a-Al2O3 with an OH site density of 7.2 sites/nm², reaction O-[C4H12NSi]* + HfCl4 → O-HfCl3* + [C4H12NSi]Cl at a full inhibitor layer of bis(dimethylamino)dimethylsilane (bound by SiMe2(NMe2)2 + H* → SiC4H12N* + C2H7N; 1.8 per nm²), in-plane cell area 1.11 nm²
functional: HSE06-D3(BJ)//r2SCAN+rVV10
remark: not checked against measurements; one patch of a glass that a learned potential made; the separated products may be too high; the slab has a lower form
energy of the separated products relative to the separated reactants: -0.73 eV

the gas-phase dissociation Ir(MeCp)(C4H6)⁺ → Ir(MeCp) + 1,3-C4H6⁺, ligand: butadiene
functional: ωB97M-V//ωB97X-D3(BJ)
remark: not checked against measurements
ΔE_diss(0 K): 6.75 eV

an isolated pair of neutral Ne and Ag atoms, lowest electronic state found, relative to the separate atoms
functional: scalar-relativistic r2SCAN
remark: not checked against measurements
interatomic potential at 1.1 Å: 50.88 eV
interatomic potential at 1.2 Å: 32.36 eV
interatomic potential at 1.3 Å: 20.53 eV
interatomic potential at 1.4 Å: 13.05 eV
interatomic potential at 1.5 Å: 8.346 eV
interatomic potential at 1.6 Å: 5.380 eV

Lu adatom on a C15 Al2Lu(111) slab terminated by Al atoms, lowest-energy termination, no surface reconstruction
functional: PBEsol
remark: not checked against measurements
effective formation energy, measured from the perfectly stoichiometric bulk crystal at 300 °C: 0.44 eV

Ta (space group Im-3m), under uniaxial tension along [111], all other stress components relaxed
functional: PBEsol
remark: past the first instability in r2SCAN
true axial stress σt under 37.5% tensile strain: 30.0 GPa
true axial stress σt under 40% tensile strain: 28.6 GPa

an isolated pair of neutral V and Ag atoms, lowest electronic state found, spin-unrestricted
functional: scalar-relativistic r2SCAN
expectation value of S² at a separation of 1.2 Å: 6.06
expectation value of S² at a separation of 1.3 Å: 6.01
expectation value of S² at a separation of 1.4 Å: 6.01
expectation value of S² at a separation of 1.5 Å: 6.01
expectation value of S² at a separation of 1.6 Å: 6.02
expectation value of S² at a separation of 1.8 Å: 6.02

amorphous phase of InGaZnO4 (270 K/ps quench), O atom (bonded to 1 In and 3 Zn; 2.55 Å from the defect) at an O vacancy (charge 0; the missing O was bonded to 1 In and 3 Zn; nearest metals In at 1.4 Å, Zn at 1.7 Å, Zn at 2.1 Å, Zn at 2.4 Å and Ga at 3.7 Å)
functional: r2SCAN
remark: such values missed their lab check; a learned potential made the glass
¹⁷O C_Q: 4.20 MHz
electric field gradient asymmetry parameter: 0.39

an isolated pair of neutral In and Ir atoms, lowest electronic state found, head-on collision, by centre-of-mass energy
functional: scalar-relativistic ωB97M-V
remark: not checked against measurements
minimum internuclear distance at a collision energy of 300 eV: 0.994 angstrom
minimum internuclear distance at a collision energy of 1000 eV: 0.748 angstrom
minimum internuclear distance at a collision energy of 3000 eV: 0.551 angstrom

H at the Σ13 (510)[001] symmetric tilt grain boundary in bcc Mo, Γ = 1/0.76 atoms/nm²
functional: RPBE
remark: the same calculation in r2SCAN missed its lab check
minimum segregation energy over all sites, relative to an interstitial site in bulk Mo (negative if bound): -0.94 eV

a-SiO2 with an OH site density of 4.1 sites/nm², reaction OH* + OctSH → C8H17S* + H2O (OctSH = 1-octanethiol), in-plane cell area 2.90 nm²
functional: rev-vdW-DF2//r2SCAN+rVV10
remark: not checked against measurements; one patch of a glass that a learned potential made; the slab has a lower form
reaction energy to the adsorbed products, relative to the separated reactants: -0.62 eV
energy of the separated products relative to the separated reactants: -0.09 eV
gaseous product desorption energy: 0.54 eV

face-centered cubic Pb
functional: PBEsol + Boltzmann transport with electron-phonon scattering
phonon-limited electrical resistivity at 295 K: 11.0 μΩ·cm
λ_mfp at 295 K, from ρλ/ρe-ph: 7.22 nm

initially bare m-HfO2(-111) after adsorption of 1.5 HF/nm², removal of one surface atom as H2O(g), 1.31 nm² slab cell
functional: RPBE//r2SCAN+rVV10
remark: not checked against measurements; an upper bound
ΔE_removal at the most favorable site found, with any ligands drawn from the surface: 1.58 eV

S on Sn's site in free-standing monolayer SnS (puckered)
functional: rev-vdW-DF2
remark: the same atoms are lower as another defect; one charge is never the lowest in HSE06 (negative U); an unsure charge correction; such values missed their lab check
transition level ε(1-/2-) measured from the VBM: 0.70 eV
transition level ε(1-/2-) measured down from the CBM: 0.81 eV
charge-state transition energy E(-1/-2) on the absolute vacuum scale: -4.09 eV

a-InGaZnO (In:Ga:Zn = 1:1:2), Ga atom (bonded to 4 O; 3.29 Å from the defect) at an O vacancy holding one H (charge -1; as H on metal; the missing O was bonded to 1 Ga and 2 Zn; nearest metals Zn at 1.6 Å, Zn at 1.9 Å, Ga at 2.0 Å, Zn at 2.9 Å and Ga at 3.3 Å)
functional: r2SCAN
remark: not checked against measurements; a learned potential made the glass; it may ionize in a larger cell; metals trap two of the electrons, and in HSE06 such forms are almost never as stable as charge +1; without the cell's charged background, about 0.2 eV higher per unit of positive charge; with the core hole its sign may differ
initial-state Ga 1s core-level binding energy shift relative to the Ga average in the defect-free film: 0.03 eV
Ga 1s binding energy shift in the initial-state approximation, relative to the same atom without the defect: 0.10 eV

transition state of the gas-phase reaction Si(CH3)3(N(CH3)2) + C6H5OH → Si(CH3)3(OC6H5) + HN(CH3)2, singlet path; second reactant: a molecular model of a phenolic hydroxyl; surface modeled: an oxidised carbon mask, or a resist
functional: ωB97X-D3(BJ)
length of the forming H–N bond: 1.06 angstrom
MBO of the forming H–N bond: 0.81

the gas-phase dissociative ionization e⁻ + SiH2(NCMe) → SiH(NCMe) + H⁺ + 2 e⁻, NCMe: acetonitrile
functional: B2GP-PLYP-D3(BJ)//ωB97X-D3(BJ)
remark: not checked against measurements
0 K thermochemical threshold energy: 16.65 eV

amorphous Si3N4 with 4.3 NH2 and 4.3 NH per nm², bis(cyclopentadienyl)dimethylhafnium adsorbed on a full inhibitor layer of butanal (bound by butanal → C4H8O*; 0.9 per nm²), 1.16 nm² cell, gas at 10 Pa
functional: transition-state theory on HSE06-D3(BJ)//r2SCAN+rVV10
remark: not checked against measurements; one patch of a glass that a learned potential made; the slab has a lower form; with estimated vibrations
log10 θ_mol,eq (fractional, non-reactive) at 250 °C: -5.3

Cu on the Sc site at the Σ5 (210)[001] symmetric tilt grain boundary of L1_2 Al3Sc, solute coverage of 0.89 nm⁻²
functional: PBEsol
remark: not checked against measurements
most-stable-site segregation energy, bulk Al3Sc same-site reference, negative when bound: -1.12 eV

magnesium- and tin-codoped wurtzite AlN, with 25% and 25% of cation sites occupied, respectively, σ = 0, single SQS configuration, Al24Mg12Sn12N48
functional: LDA
static dielectric tensor component ε11 = ε22 at constant strain (3 ∥ c): 9.62
static k value along c at fixed strain: 11.35

baddeleyite (O2Zr), C interstitial defect (C(i)), charge +3, spin 1/2, about C1 symmetry, nucleus: O with 4 Zr at 2.12 to 2.27 Å, 3.02 Å from the atom with the most spin
functional: HSE06
remark: this charge is never the stable one
¹⁷O A-tensor eigenvalue of smallest magnitude: -2.58 MHz
oxygen-17 hyperfine interaction tensor eigenvalue with the middle absolute value: -2.65 MHz
largest-magnitude principal value of the ¹⁷O hyperfine tensor: -11.5 MHz
core contribution to the ¹⁷O Fermi contact term: 2.20 MHz

an isolated pair of neutral Si and Ir atoms, lowest electronic state found, relative to the separate atoms
functional: scalar-relativistic ωB97M-V
remark: not checked against measurements
interatomic potential at 0.25 Å: 10037.4 eV
interatomic potential at 0.3 Å: 6411.6 eV
interatomic potential at 0.35 Å: 4304.5 eV
interatomic potential at 0.4 Å: 2995.8 eV
interatomic potential at 0.45 Å: 2127.6 eV
interatomic potential at 0.5 Å: 1535.3 eV

Pca2₁ Hf0.5Zr0.5O2 with 6.25% Gd on cation sites, compensated by vacancies on 1.56% of O sites, (001)-oriented film at -1% epitaxial strain, biaxial, one Hf15Zr15Gd2O63 special quasirandom structure, uniform switching through the t-phase
functional: PBEsol
remark: not checked against measurements
switching barrier Eb: 43.9 meV per formula unit
energy of the switched state relative to the initial state, with the dopant sites unchanged: 20.5 meV per formula unit
spontaneous polarization Ps (half the switched charge along c): 51.7 μC cm⁻²

AlNTi2 (space group P63/mmc), substitutional Co impurity at the Al site (CoAl)
functional: r2SCAN
Bader charge on Co: -1.22 e
atomic magnetic moment of cobalt: 1.74 Bohr magnetons
Ω_rel: -2.1 Å³
closest Co-Ti contact: 2.79 angstrom
closest Co-Al contact: 2.86 angstrom

interstitial H in a non-crystalline In-Ga-Zn mixed oxide (In:Ga:Zn = 2:1:1 by moles of metal), q = +1, H attached to an O that binds Zn at 2.10 Å, In at 2.21 Å and In at 2.28 Å, with the second-nearest O 1.59 Å from H
functional: r2SCAN
remark: a learned potential made the glass; this method's wavenumbers just missed their lab check
ω(O-H), harmonic stretch: 2879 cm^-1
oxygen–hydrogen bond length: 1.007 angstrom
Bader charge on H: 0.63 e